When CaV(CO3)2 (R-3) is calculated with r2SCAN+U, the single-axis rms displacement u_rms (Ca, 298 K) is 0.088 Å, the single-axis rms displacement u_rms (V, 298 K) is 0.075 Å, the single-axis rms displacement u_rms (C, 298 K) is 0.081 Å and the single-axis rms displacement u_rms (O, 298 K) is 0.099 Å.

We ran r2SCAN on löllingite-type ruthenium diarsenide and found that its single-axis rms displacement u_rms (Ru, 298 K) is 0.051 Å and its single-axis rms displacement u_rms (As, 298 K) is 0.059 Å.